formula & case & functional & remark & transition level above valence band of amorphous InGaZn4O7 (-1/-2) [eV] & transition level below conduction band of amorphous InGaZn4O7 (-1/-2) [eV] & transition level above valence band of amorphous Al2O3 (-1/-2) [eV] & transition level below conduction band of amorphous Al2O3 (-1/-2) [eV] \\
\hline
near-interfacial O_i defect in an a-Al2O3/a-InGaZn4O7 stack & 4.3 Å into the amorphous InGaZn4O7 from interface 1, bonded to 1 Ga + 1 In + 2 Zn at charge 0, bonded to 2 Al + 1 In + 1 Zn at charge -2 & DFT-HSE06 & one site in one model; a metastable level; the glass itself may hold the carrier; includes a wider rearrangement of the stack; not converged with the cell's size; its depth differs with its charge; this method missed its lab check & 0.79 & 1.69 & 0.58 & 4.86 \\